{"formula": "KNaC2", "sg": "Pnma", "case": "(010) surface, 10.9 Å film", "xc": "DFT (r2SCAN)", "ionization potential [eV]": 4.8}
{"formula": "Hg1 Pb2 S3", "sg": "C2/m", "case": "(100) surface, film thickness 6.0 Å", "xc": "HISS+SOC", "theoretical band gap [eV]": 0.5}
{"formula": "Br2 Cd1 O2 Sn2", "sg": "C2/m", "case": "2D sheet, 3 layers thick", "xc": "HSE12s", "electron affinity (EA) [eV]": 3.5}
{"formula": "Ag1 Ta1", "sg": "Pm-3m", "xc": "EAM (force field)", "mixing energy relative to Ta and Ag in the Im-3m structure [meV/atom]": 508.3}
{"formula": "Ni4Zn", "case": "(110) film, about 12 Å thick ({210} on the underlying cubic axes), with Pt for the outermost Ni", "xc": "DFT (PBEsol)", "average DOS within approximately ±0.2 eV of the Fermi level [states/eV per atom]": 1.306, "electron spin polarization in an energy window around EF [%]": -56.16, "maximum local spin moment [μ_B]": 0.499}
{"formula": "CsCl-type LaAg", "sg": "Pm-3m", "case": "(110) surface, 8.0 Å film", "xc": "WC", "average DOS within approximately ±0.2 eV of the Fermi level [states/eV per atom]": 1.270}
{"formula": "Cd3 S2 Te2 Zn1", "sg": "P3m1", "case": "(11-20) surface, film thickness 8.5 Å", "xc": "N12-SX", "electron affinity (EA) [eV]": 3.4}
{"formula": "Ba1 Mn1 O6 Pt1", "sg": "P312", "case": "neutral O interstitial, supercell of 27 atoms", "xc": "DFT (r2SCAN)", "largest displacement magnitude among host-lattice atoms [angstrom]": 0.741}
{"formula": "P1 Pd1 Ti1", "sg": "Pnma", "case": "(001) surface, film thickness 7.3 Å", "xc": "MS-B86bl", "remark": "doubtful: it includes the strain energy of another functional's geometry", "surface energy σ [J/m2]": 1.7}
{"formula": "Au2 Pd2 Zn1", "sg": "Fmmm", "xc": "DFT (PBEsol)", "V/N [Å^3/atom]": 15}
{"formula": "Br4 Cl2 Mn1 Tl2", "sg": "I4/mmm", "xc": "PBEsol+DMFT", "largest long-lived d-shell local moment in the paramagnetic state [μ_B]": 3.266, "largest equal-time local magnetic moment of any d shell [μ_B]": 3.480}
{"formula": "PtZn3", "sg": "I4/mmm", "case": "(100) surface, 9.5 Å film", "xc": "DFT (r2SCAN)", "mean nearest-neighbour distance [angstrom]": 2.637, "height difference between the highest and lowest nuclei in the film [angstrom]": 8.082, "min. internuclear distance [angstrom]": 2.563}
{"formula": "Pt6PdSn", "sg": "P4/mmm", "case": "neutral Sn-on-Pt antisite (next to 4 Pd and 8 Pt), 32-atom cell", "xc": "r2SCAN+D3(BJ)+SOC", "average DOS within approximately ±0.4 eV of the Fermi level [states/eV per atom]": 0.806}
{"formula": "Zn8SSe4Te3", "sg": "Pm", "case": "neutral Te vacancy (site 2 of 3), 32-atom cell, from the pure elements", "xc": "DFT (LDA)", "remark": "doubtful: it includes the strain energy of another functional's geometry", "formation energy [eV]": 3.3}
{"formula": "Pt2 Se6 Sn1", "case": "In replacing Sn in a sheet, on 1 of 4 sublattice sites", "xc": "DFT (r2SCAN)", "remark": "doubtful: the moment doesn't fit the electron count, so bands are partly filled on this k-mesh", "total magnetic moment per cell [μ_B]": 0.512, "maximum local spin moment [μ_B]": 0.040}
{"formula": "MnS", "sg": "I-4m2", "measured": "MnS (α, Fm-3m): ordered moment 5 μB (for Mn, 4.2 K)", "xc": "DFT (PBEsol)", "maximum local spin moment [μ_B]": 3.783}
{"formula": "Fe4ZnGa", "sg": "C2/m", "case": "(110) surface, 7.0 Å film", "xc": "DFT (PBEsol)", "magnetization M [μB/atom]": 1.5}
{"formula": "Mg4 Rh5 Sc1", "sg": "P4/mmm", "case": "(110) surface, film thickness 6.6 Å", "xc": "hybrid DFT (HSE06)", "average DOS within approximately ±0.2 eV of the Fermi level [states/eV per atom]": 0.562}
{"formula": "C2 Mo1 Si1", "sg": "R3m", "xc": "PET-MAD-S 1.6 (machine-learned potential)", "lowest q = 0 optical phonon frequency ν_opt (minus sign if imaginary) [1/cm]": 174.9}
{"formula": "Ca2 Ga2 Sr1", "sg": "I4/mmm", "case": "Ta replacing Sr, on 1 of 5 sublattice sites", "xc": "hybrid DFT (HSE06)", "average DOS within approximately ±0.4 eV of the Fermi level [states/eV per atom]": 0.569}
{"formula": "Ag1 Ti2 Zr3", "sg": "P4/mmm", "xc": "PET-OMat-S (machine-learned potential)", "formation energy from the elements [eV atom⁻¹]": 0.0}
{"formula": "Pt7Cu5", "sg": "P4mm", "case": "Ag substituting for Cu (site 3 of 5), 5% Ag", "xc": "DFT (r2SCAN)", "remark": "doubtful", "average DOS within approximately ±0.4 eV of the Fermi level [states/eV per atom]": 0.966}
{"formula": "Ge1 La1 Rh1", "sg": "C2/m", "case": "(001) surface, film thickness 15.6 Å", "xc": "DFT (PBEsol)", "workfunction [eV]": 2.5}
{"formula": "Ga5Al3P5As3", "sg": "P1", "case": "neutral Ga vacancy (site 1 of 5), 32-atom cell, from the pure elements", "xc": "DFT (LDA)", "remark": "doubtful: it includes the strain energy of another functional's geometry", "formation energy [eV]": 3.1}
{"formula": "Co6AlGe", "sg": "P4/mmm", "case": "neutral Co vacancy (site 3 of 3), 32-atom cell", "xc": "DFT (r2SCAN)", "average DOS within approximately ±0.4 eV of the Fermi level [states/eV per atom]": 0.680, "electron spin polarization in an energy window around EF [%]": -53.66, "total magnetic moment per cell [μ_B]": 34.49, "maximum local spin moment [μ_B]": 2.058}
{"formula": "Au1 Ni3 Zn2", "sg": "P4/mmm", "xc": "DFT (r2SCAN)", "average DOS within approximately ±0.2 eV of the Fermi level [states/eV per atom]": 0.421}
{"formula": "Co4 Pd1", "sg": "R-3m", "case": "(10-11) surface, film thickness 8.8 Å", "xc": "DFT (PBEsol)", "mean nearest-neighbour distance [angstrom]": 2.387, "height difference between the highest and lowest nuclei in the film [angstrom]": 7.793, "min. internuclear distance [angstrom]": 2.318}
{"formula": "Ba1 Pd2 Sb1 Sn1", "sg": "P21/m", "xc": "BEEF-vdW", "remark": "doubtful: it includes the strain energy of another functional's geometry", "formation energy from the elements [eV atom⁻¹]": -0.8}
{"formula": "Ag1 Ti1 Zn6", "sg": "P4/mmm", "case": "Au replacing Zn (next to 2 Ag, 2 Ti and 8 Zn), on 1 of 24 sublattice sites", "xc": "DFT (r2SCAN)", "cell length a [angstrom]": 4.069, "c [angstrom]": 7.165, "mean distance between the dopant and its 12 nearest neighbours [angstrom]": 2.788, "relative change in volume per atom [%]": 0.841}
{"formula": "Al2 As3 In4 P3", "sg": "Cm", "xc": "DFT (r2SCAN)", "cell length a [angstrom]": 7.169, "b [angstrom]": 4.149, "c [angstrom]": 20.33, "mass per unit volume [g/cm^3]": 4.564, "mean nearest-neighbour distance [angstrom]": 2.488, "average distance from As to its 4 nearest neighbors [angstrom]": 2.579}
{"formula": "Ni3 Sr2", "sg": "Cmce", "xc": "DFT (PBEsol)", "formation energy from the elements [eV atom⁻¹]": 0.0}
{"formula": "Au1 Cr1 Mn2 N1", "sg": "P2", "case": "Sb replacing Au, on 1 of 6 sublattice sites", "xc": "DFT (PBEsol)", "remark": "doubtful", "substitution energy E_sub [eV]": 0.3}